Simulation summary

SnPbSr2O (space group P4/mmm) was studied in DFT (LDA), where its G_Hill equals 31.10 GPa, its Hill-averaged Young's modulus equals 79.23 GPa, its highest Gamma-point phonon wavenumber of the calculated cell equals 284.1 1/cm, its νH equals 0.274, its polycrystalline longitudinal sound velocity equals 3.796 km s⁻¹ and its polycrystalline shear wave velocity equals 2.119 km s⁻¹.
The (100) surface of In6Ga2Bi (space group C2/m) (9.6 Å film) was studied in DFT-HSE06 (remark: doubtful), where its mean density of states in a window of roughly ±0.2 eV centred on EF equals 0.353 states/eV per atom.
Al4Ag3 (space group R-3m) was studied in MACE-MPA-0 (machine-learned potential), where its K0 equals 84 GPa.
Within r2SCAN+rVV10, the point defect Si_Cu⁰ in wurtz-stannite MnCu2SiS4 (32-atom cell) is found to have a net magnetic moment of the simulation cell (spin only) of 19 μ_B and a maximum atom-resolved spin moment of 4.316 μ_B.
A (10-10) film of SnAs (about 10 Å thick, with Au for the outermost As) was studied in DFT-r2SCAN (remark: doubtful), where its mean density of states in a window of roughly ±0.2 eV centred on EF equals 0.262 states/eV per atom.
Within DFT-PBEsol, the point defect W_Mo in MAX-phase GaMo2C (1 in 16) is found to have a mean density of states in a window of roughly ±0.4 eV centred on EF of 0.577 states/eV per atom.
A (100) film of Zn4Pt2Ba (about 8 Å thick (on the ordered crystal's own axes), with Mg for the outermost Zn) was studied in DFT-HSE06, where its theoretical E_gap equals 0.00 eV.
Within MACE-MPA-0 (machine-learned potential), the point defect Ga_N⁰ (site 2 of 7) in AlGa6N7 (space group Cm) (28-atom cell, from the pure elements) is found to have an E_form of 5.24 eV.